According to DFT-PBEsol, a neutral vacant vanadium site (Va$_\text{V}$) (next to 4 C and 2 N) in V$_{4}$C$_{3}$N [Pm$\bar{3}$m] (32 atoms/cell) has an average outward displacement of the defect's nearest neighbors of -0.016 Å and a displacement d$_{max}$ of the most displaced host atom of 0.089 Å.
At the PET-OMat-S (machine-learned potential) level, TaNiSi [F-43m] shows a G$_{H}$ of 65.11 GPa, a Hill-averaged Young's modulus of 175.9 GPa, a c$_{11}$ of 278.0 GPa, a c$_{12}$ of 155.8 GPa and a c$_{44}$ of 67.91 GPa.